DFT results

a-In-Zn-O (cation ratio In:Zn = 2:1), O atom (bonded to 2 In and 2 Zn; 3.24 Å from the defect) at an O vacancy (charge +2; the missing O was bonded to 3 In; nearest metals In at 2.3 Å, In at 2.7 Å, In at 2.8 Å, Zn at 2.9 Å and Zn at 3.0 Å) by DFT-r2SCAN (remark: such values missed their lab check; a learned potential made the glass; includes a lasting rearrangement of the glass) => ¹⁷O quadrupolar coupling constant C_Q 1.02 MHz, electric field gradient asymmetry parameter 0.24
Al3Ni2 (P-3m1), Re replacing Ni (Re_{Ni}), rich limits set by the pure elements or spontaneous vacancies, ignoring other compounds by DFT-r2SCAN (remark: not checked against measurements) => heat of solution of bulk rhenium at the Ni-rich limit 2.37 eV, heat of solution of bulk rhenium at the Al-rich limit 0.77 eV
cassiterite (tin dioxide), H-In pair (H_{i}–In_{Sn}), charge +1, spin 1/2, about C1 symmetry, nucleus: Sn with 6 O at 2.04 to 2.09 Å, 4.91 Å from the atom with the most spin by r²SCAN on HSE06 geometries (remark: the isotropic part lacks core polarization) => isotropic component of the tin-119 hyperfine tensor 25.5 MHz, axial component b of the tin-119 hyperfine tensor (A∥ = A_iso + 2b) -0.48 MHz
wurtzite aluminum nitride (P63mc), Li-B pair (Li_{Al}–B_{Al}), charge 0, spin 1, about C1 symmetry, nucleus: Li with 4 N at 1.89 to 2.33 Å, part of the defect, 2.33 Å from the atom with the most spin by DFT-HSE06 => ⁷Li principal hyperfine coupling constant of smallest magnitude -5.11 MHz, A(⁷Li) principal value (middle in magnitude) -5.27 MHz, largest-magnitude principal component of the ⁷Li HFC tensor -9.44 MHz